compound & space group & case & method & remark & result \\
\hline
wurtzite zinc oxide & - & N atom occupying an O lattice site, minimum-energy configuration at every charge state & HSE & not checked against measurements & defect relaxation volume for q = 0 1.2 Å^3; biaxial strain coefficient of the formation energy, (001) plane, tensile strain positive, charge state q = 0 -42 meV/%; strain derivative of the defect formation energy for uniaxial stress along [100] (tensile strain positive), charge state 0, minimum over defect orientations -20 meV/%; strain derivative of the defect formation energy for uniaxial stress along [100] (tensile strain positive), charge state 0, maximum over defect orientations -8 meV/% \\
beta-silicon nitride & P6$_{3}$/m, #176 & O–O defect pair ($\mathrm{O_{N}}$–$\mathrm{O_{i}}$), minimum-energy configuration at every charge state & HSE & not checked against measurements & charge-state -1 relaxation volume, Fermi level pinned to the valence band edge 2.0 Å^3; trace of the relaxation volume tensor for q = -1, E$_{F}$ at the CBM -0.2 Å^3; biaxial strain coefficient of the formation energy ((001) plane, tensile strain positive) in charge state -1, Fermi energy at the valence-band maximum -95 meV/%; dE_f/dε for uniaxial stress ∥ [100] (ε > 0 in tension, q = -1, E$_{F}$ = E$_{VBM}$, min. over orientations) -135 meV/%; strain coefficient of the formation energy (tension positive) for uniaxial loading along [100] with free lateral relaxation, most positive over orientations, charge -1, Fermi level at E$_{V}$ 55 meV/% \\
Al$_{3}$Ni$_{2}$ & P$\bar{3}$m1, #164 & W atom occupying a Ni lattice site & r²SCAN & - & point-defect relaxation volume from a 180-site supercell calculation 12.9 Å^3; shortest defect–Al distance 2.51 Å; QTAIM charge of the W defect atom -3.69 e \\
B2 nickel monoaluminide & Pm$\bar{3}$m, #221 & Fe atom occupying an Al lattice site & RPBE & not checked against measurements & relaxation volume ΔV$_{rel}$ -0.7 Å^3; local magnetic moment on the solute atom 2.8 Bohr magnetons; defect-induced magnetic moment change ΔM 3.7 Bohr magnetons; dE_f/dε for biaxial strain in the (001) plane, tension positive 5 meV/%; strain coefficient of the formation energy for uniaxial stress along [100], tension positive 1 meV/% \\
palladium silicide & P$\bar{6}$2m, #189 & N at an interstitial site, energetically preferred site, N with 2 neighboring Si & r²SCAN & rough, from a coarse k-mesh & relaxation volume ΔV$_{rel}$ 8.7 Å^3 \\
hafnia & Pca2$_{1}$, #29 & vacancy–H defect pair ($\mathrm{V_{O}}$–$\mathrm{H_{i}}$), minimum-energy configuration at every charge state & HSE & not checked against measurements & charge-state -3 relaxation volume, Fermi level pinned to the valence band edge 7.0 Å^3; trace of the relaxation volume tensor for q = -3, E$_{F}$ at the CBM 2.8 Å^3; biaxial strain coefficient of the formation energy ((001) plane, tensile strain positive) in charge state -3, Fermi energy at the valence-band maximum -33 meV/%; ∂E$_{form}$/∂ε for [100] uniaxial loading with free lateral relaxation, tensile strain positive, charge -3, Fermi energy at the VBM 63 meV/% \\
silicon-I & - & B–Zn defect pair ($\mathrm{B_{Si}}$–$\mathrm{Zn_{Si}}$), minimum-energy configuration at every charge state & r²SCAN & the spin is unsure & defect relaxation volume for q = 0 -9.4 Å^3; min. slope of formation energy vs. (001) biaxial tensile strain across orientational variants of the defect, charge 0 35 meV/%; maximum dE_f/dε over defect orientations for biaxial tensile strain in the (001) plane, charge state 0 90 meV/%; strain derivative of the defect formation energy for uniaxial stress along [110] (tensile strain positive), charge state 0, minimum over defect orientations -20 meV/%; strain derivative of the defect formation energy for uniaxial stress along [110] (tensile strain positive), charge state 0, maximum over defect orientations 47 meV/% \\
4H-SiC & P63mc & As on Si's site next to interstitial O, in its lowest form at each charge & r²SCAN & not checked against measurements & charge-state -1 relaxation volume, Fermi level pinned to the valence band edge 12.0 Å^3; trace of the relaxation volume tensor for q = -1, E$_{F}$ at the CBM 11.6 Å^3; biaxial strain coefficient of the formation energy ((001) plane, tensile strain positive) in charge state -1, Fermi energy at the valence-band maximum -253 meV/%; dE_f/dε for uniaxial stress ∥ [100] (ε > 0 in tension, q = -1, E$_{F}$ = E$_{VBM}$, min. over orientations) -105 meV/%; strain coefficient of the formation energy (tension positive) for uniaxial loading along [100] with free lateral relaxation, most positive over orientations, charge -1, Fermi level at E$_{V}$ -93 meV/% \\
scandium monosilicide & Cmcm, #63 & Sc on the Si site & r²SCAN & - & point-defect relaxation volume from a 192-site supercell calculation 13.4 Å^3; shortest defect–Si distance 2.62 Å; displacement of the Sc defect atom from its site center 0.23 Å; QTAIM charge of the Sc defect atom 0.33 e \\
B3 aluminum arsenide & - & As vacancy, minimum-energy configuration at every charge state & DD-r2SCAN & not checked against measurements & charge-state +3 relaxation volume, Fermi level pinned to the valence band edge 18.5 Å^3; trace of the relaxation volume tensor for q = +3, E$_{F}$ at the CBM 9.8 Å^3; biaxial strain coefficient of the formation energy ((001) plane, tensile strain positive) in charge state +3, Fermi energy at the valence-band maximum -95 meV/%; ∂E$_{form}$/∂ε for [110] uniaxial loading with free lateral relaxation, tensile strain positive, charge +3, Fermi energy at the VBM -47 meV/% \\
scandium trialuminide & Pm$\bar{3}$m, #221 & Al vacancy & r²SCAN & - & point-defect relaxation volume from a 108-site supercell calculation -0.8 Å^3 \\
copper dialuminide & I4/mcm, #140 & Zn atom occupying a Cu lattice site & r²SCAN & - & point-defect relaxation volume from a 192-site supercell calculation 4.5 Å^3; shortest defect–Cu distance 2.38 Å; QTAIM charge of the Zn defect atom -1.50 e \\